Compound	Space group	Case	Functional	Remark	Result	observed
AgFeS2 (silver iron disulfide)	I-4	-	r2SCAN meta-GGA	without LO-TO splitting	highest zone-center phonon frequency 368 cm-1	-
Ca4S3Se	P4/mmm	at 0.5 GPa	TM	-	calculated band gap 2.27 eV	-
beta-gallium monosulfide	-	+2.25% strain along the [0001] axis, no transverse cell relaxation	vdW-DF-C09	-	calculated band gap 1.62 eV	unstrained GaS (P63/mmc): band gap 2.5 eV
Ta2V	P4/nmm	on the lattice of Ta2Mo	DFT (PBEsol)	-	density of states within about 0.2 eV of the Fermi level 1.521 states/eV per atom	-
ZrRuBr6	P31m	-	rVV10	-	mean electron effective mass 1.66 m_e	-
rock-salt MgSe	Fm-3m	+3.6% uniaxial strain along [001], other dimensions held	HSE06 hybrid DFT	-	calculated smallest direct gap 3.159 eV	unstrained MgSe (zinc blende, F-43m): band gap 4.05 eV (300 K)
ZnPt2In	Pmm2	-	r2SCAN meta-GGA	-	lowest optical phonon at the zone centre (negative if imaginary) 42.70 cm⁻¹	-
KTlH2F4	I422	-	vdW-DF2	-	volume 15.3 Å³/atom	-
Ta3Nb2Au	P4/mmm	-	r2SCAN meta-GGA	-	density of states within about 0.2 eV of the Fermi level 0.882 states/eV per atom; Drude plasma energy (mean over directions) 5.229 eV; Drude plasma energy (in the basal plane) 5.791 eV; Drude plasma energy (along c) 3.865 eV; resistivity times mean free path, ρλ (mean over directions) 9.102 10⁻¹⁶ Ω m²; resistivity times mean free path, ρλ (in the basal plane) 7.644 10⁻¹⁶ Ω m²	-
MoCo2	Cmcm	-	HISS+SOC	-	calculated band gap 0.00 eV	-
TaAuAl	P6_3/mmc	-	HSE06 hybrid DFT	-	elastic constant C33 293.5 GPa; elastic constant C44 82.69 GPa; Poisson's ratio (Hill average) 0.304; longitudinal speed of sound in a polycrystal 4.649 km/s; transverse speed of sound in a polycrystal 2.468 km/s; elastic Debye temperature 322.3 K	-
Pb2ZrNbO6	R3m	-	DFT (PBEsol)	-	volume 13.8 Å³/atom	-